Computed values

## amorphous SiO2 with 4.1 OH per nm², reaction (O)2HfCl2* + H2O → (O)2HfCl(OH)* + HCl (co-reactant's ligand exchange; following O-H* + HfCl4 → O-HfCl3* + HCl and then O-H* + O-HfCl3* → (O)2HfCl2* + HCl; the grafted Hf is bonded to two O and one OH of the surface), 1.45 nm² cell
RPBE//r²SCAN+rVV10 results
remark: not checked against measurements; one patch of a glass that a learned potential made
reactant adsorption energy (negative if bound): -0.92 eV
energy of the separated products relative to the separated reactants: 0.25 eV
reaction energy ΔE, separated reactants → separated products, at the most favorable site found: 0.26 eV
reaction energy from separated reactants to adsorbed products, before desorption: 0.18 eV
product desorption energy: 0.07 eV

## Cl-passivated Si(001)-(2×1) with −3.0% biaxial in-plane strain, reaction H2(g) + Cl* → H* + HCl(g) (exchange with a surface group; the two bonds swap partners) at a surface Si atom, surface supercell of 2.22 nm²
ωB97M-V//r²SCAN+rVV10 results
remark: not checked against measurements
reactant adsorption energy (negative if bound): -0.04 eV
energy of the separated products relative to the separated reactants: 0.70 eV
reaction energy from separated reactants to adsorbed products, before desorption: 0.54 eV
product desorption energy: 0.16 eV